Ag2CuSbTe4 in I-42m
functional: hybrid DFT (HSE06)
electronic density of states near the Fermi level (within about 0.2 eV): 0.063 states/eV per atom

CoGa2Al6 in P-62m
functional: DFT (r2SCAN)
electronic density of states near the Fermi level (within about 0.2 eV): 0.245 states/eV per atom

AlB3N3Sb in R3m, on the lattice of AlB3N3As
functional: DFT (r2SCAN)
electronic density of states near the Fermi level (within about 0.2 eV): 0.134 states/eV per atom

Pt2CdCu in #99, fixed Pt2AuCu cell
functional: hybrid DFT (HSE06)
electronic density of states near the Fermi level (within about 0.2 eV): 0.327 states/eV per atom
mean carrier speed at the Fermi energy: 9.867 10⁵ m/s

SrMg4Sc in F-43m
functional: DFT (LDA)
electronic density of states near the Fermi level (within about 0.2 eV): 0.921 states/eV per atom

MoGeSi in #65
functional: r2SCAN+SOC
electronic density of states near the Fermi level (within about 0.2 eV): 0.090 states/eV per atom

NiGaP in F-43m, on the lattice of NiAlP
functional: DFT (r2SCAN)
electronic density of states near the Fermi level (within about 0.2 eV): 0.260 states/eV per atom
mean carrier speed at the Fermi energy: 6.240 10⁵ m/s
maximum local spin moment: 0.000 Bohr magnetons

Mo3AlGa2Sb3 in #42, -0.8% biaxial strain parallel to (100)
functional: HISS
electronic density of states near the Fermi level (within about 0.2 eV): 0.042 states/eV per atom
strain energy: 2.902 meV atom⁻¹
average in-plane stress (σxx + σyy)/2 (tensile > 0): -3.544 GPa

Cd2B in #164, fixed Mg2B cell
functional: DFT-PBEsol
electronic density of states near the Fermi level (within about 0.2 eV): 0.306 states/eV per atom
polarization-averaged intraband plasma energy: 7.954 eV
Drude plasma frequency for light polarized in the basal plane: 8.317 eV
Drude plasma frequency for light polarized along c: 7.173 eV
mean ρ0 × λ over crystal directions: 9.370 10⁻¹⁶ Ω m²
basal-plane ρλ: 8.628 10⁻¹⁶ Ω m²

MgHg2SSe2 in #71, fixed MgCd2SSe2 cell
functional: DFT (r2SCAN)
electronic density of states near the Fermi level (within about 0.2 eV): 0.263 states/eV per atom

WSe4 in #124
functional: DFT (r2SCAN)
remark: doubtful
electronic density of states near the Fermi level (within about 0.2 eV): 0.478 states/eV per atom

Ti6Sc2O in #164
functional: r2SCAN+D3(BJ)
electronic density of states near the Fermi level (within about 0.2 eV): 0.853 states/eV per atom

TaZr2TiN4 in #25
functional: rev-vdW-DF2
electronic density of states near the Fermi level (within about 0.2 eV): 0.377 states/eV per atom

RhCu5 in Cmmm
functional: HSE12s
electronic density of states near the Fermi level (within about 0.2 eV): 0.259 states/eV per atom
VRH shear modulus G: 46.29 GPa
modulus of elasticity (Hill average): 124.9 GPa
Poisson's ratio νH in the Hill approximation: 0.349
speed of sound (longitudinal, polycrystalline): 4.608 km s⁻¹
shear sound speed (polycrystalline): 2.218 km s⁻¹

InZr6Al in #123
functional: DFT (r2SCAN)
electronic density of states near the Fermi level (within about 0.2 eV): 0.779 states/eV per atom

Sr2AgMg in #38
functional: DFT (r2SCAN)
electronic density of states near the Fermi level (within about 0.2 eV): 0.727 states/eV per atom
mean carrier speed at the Fermi energy: 4.548 10⁵ m/s

Pd2CuAl3 in #123
functional: HSE12s
electronic density of states near the Fermi level (within about 0.2 eV): 0.231 states/eV per atom

TaNb2N in #65
functional: DFT (r2SCAN)
electronic density of states near the Fermi level (within about 0.2 eV): 0.571 states/eV per atom
mean carrier speed at the Fermi energy: 4.030 10⁵ m/s

ZnInSn in #129, fixed ZnInGa cell
functional: DFT-PBEsol
electronic density of states near the Fermi level (within about 0.2 eV): 0.380 states/eV per atom

Zr3S3Se2Te in #8, -1.5% biaxial strain parallel to (001)
functional: DFT (LDA)
electronic density of states near the Fermi level (within about 0.2 eV): 0.154 states/eV per atom

Ba2YZrO6 in #12, -2.4% biaxial strain parallel to (001)
functional: DFT-PBEsol
electronic density of states near the Fermi level (within about 0.2 eV): 0.994 states/eV per atom
strain energy: 10.25 meV atom⁻¹
average in-plane stress (σxx + σyy)/2 (tensile > 0): -4.560 GPa

Zn3Cd in #166, fixed Zn3In cell
functional: DFT-PBEsol
electronic density of states near the Fermi level (within about 0.2 eV): 0.340 states/eV per atom
polarization-averaged intraband plasma energy: 10.14 eV
Drude plasma frequency for light polarized in the basal plane: 10.63 eV
Drude plasma frequency for light polarized along c: 9.096 eV
mean ρ0 × λ over crystal directions: 7.143 10⁻¹⁶ Ω m²
basal-plane ρλ: 6.564 10⁻¹⁶ Ω m²

Ag5Sn in R32
functional: DFT (LDA)
electronic density of states near the Fermi level (within about 0.2 eV): 0.276 states/eV per atom

Ti3AuN in #221, +3% biaxial strain parallel to (001)
functional: hybrid DFT (HSE06)
electronic density of states near the Fermi level (within about 0.2 eV): 0.350 states/eV per atom
spin polarization ratio near the Fermi energy: 29.82 %
maximum local spin moment: 0.476 Bohr magnetons
strain energy: -0.791 meV atom⁻¹
average in-plane stress (σxx + σyy)/2 (tensile > 0): 7.387 GPa